Calculated properties

monoclinic CsCuH2F8 (space group C2/m, no. 12) by r²SCAN shifted to the HSE06 gap → refractive index extrapolated to infinite wavelength 1.72, high-frequency relative permittivity 2.96, index of refraction at 589 nm 1.86, long-wavelength refractive-index anisotropy 0.037, Δn(589 nm) 0.064, direct absorption onset at α = 1 μm⁻¹ 2.85 eV
trigonal AgSb(PO4)2 (space group P-3, no. 147) by r²SCAN shifted to the HSE06 gap → refractive index extrapolated to infinite wavelength 1.73, high-frequency relative permittivity 3.00, index of refraction at 589 nm 1.75, long-wavelength refractive-index anisotropy 0.058, Δn(589 nm) 0.064, Abbe number 49
rhombohedral RbPd2S3 (space group R-3m, no. 166) by r²SCAN shifted to the HSE06 gap → refractive index extrapolated to infinite wavelength 2.86, high-frequency relative permittivity 8.18, index of refraction at 589 nm 4.19, long-wavelength refractive-index anisotropy 0.650, Δn(589 nm) 1.927, direct absorption onset at α = 1 μm⁻¹ 1.87 eV
hexagonal Ba7H12F2 (space group P-6, no. 174) by r²SCAN shifted to the HSE06 gap → refractive index extrapolated to infinite wavelength 1.87, high-frequency relative permittivity 3.51, index of refraction at 589 nm 1.93, long-wavelength refractive-index anisotropy 0.037, Δn(589 nm) 0.046, Abbe number 22
trigonal Ra3TeSe2 (space group P-3m1, no. 164) by r²SCAN+rVV10 shifted to the HSE06 gap → refractive index extrapolated to infinite wavelength 2.21, high-frequency relative permittivity 4.90, index of refraction at 589 nm 2.36, long-wavelength refractive-index anisotropy 0.006, Δn(589 nm) 0.004, Abbe number 9.5
monoclinic K2TiBr4F2 (space group C2/m, no. 12) by r²SCAN+rVV10 shifted to the HSE06 gap → refractive index extrapolated to infinite wavelength 1.91, high-frequency relative permittivity 3.64, index of refraction at 589 nm 2.02, long-wavelength refractive-index anisotropy 0.269, Δn(589 nm) 0.397, direct absorption onset at α = 1 μm⁻¹ 2.86 eV
triclinic KGaSe3 (space group P1, no. 1) by r²SCAN+rVV10 shifted to the HSE06 gap → refractive index extrapolated to infinite wavelength 2.25, high-frequency relative permittivity 5.08, index of refraction at 589 nm 2.39, long-wavelength refractive-index anisotropy 0.275, Δn(589 nm) 0.325, Abbe number 11
orthorhombic FrCuVF6 (space group Imma, no. 74) by r²SCAN+U shifted to the HSE06 gap → refractive index extrapolated to infinite wavelength 1.60, high-frequency relative permittivity 2.56, index of refraction at 589 nm 1.66, long-wavelength refractive-index anisotropy 0.103, Δn(589 nm) 0.163, Abbe number 6.2
orthorhombic CuMg30VO32 (space group Pmmm, no. 47) by r²SCAN+U shifted to the HSE06 gap → refractive index extrapolated to infinite wavelength 1.70, high-frequency relative permittivity 2.91, index of refraction at 589 nm 1.76, long-wavelength refractive-index anisotropy 0.062, Δn(589 nm) 0.104, direct absorption onset at α = 1 μm⁻¹ 2.15 eV
trigonal NaCaNpCl6 (space group P-31c, no. 163) by r²SCAN+rVV10 shifted to the HSE06 gap → refractive index extrapolated to infinite wavelength 1.68, high-frequency relative permittivity 2.81, index of refraction at 589 nm 1.70, long-wavelength refractive-index anisotropy 0.049, Δn(589 nm) 0.056, Abbe number 43
orthorhombic silver orthovanadate (Ag3VO4) (space group Pmn2_1, no. 31) by r²SCAN shifted to the HSE06 gap → refractive index extrapolated to infinite wavelength 2.26, high-frequency relative permittivity 5.12, index of refraction at 589 nm 2.39, long-wavelength refractive-index anisotropy 0.075, Δn(589 nm) 0.106, direct absorption onset at α = 1 μm⁻¹ 2.72 eV
rhombohedral Cm6ReO12 (space group R-3, no. 148) by r²SCAN shifted to the HSE06 gap → refractive index extrapolated to infinite wavelength 2.27, high-frequency relative permittivity 5.15, index of refraction at 589 nm 2.38, long-wavelength refractive-index anisotropy 0.069, Δn(589 nm) 0.188, direct absorption onset at α = 1 μm⁻¹ 1.88 eV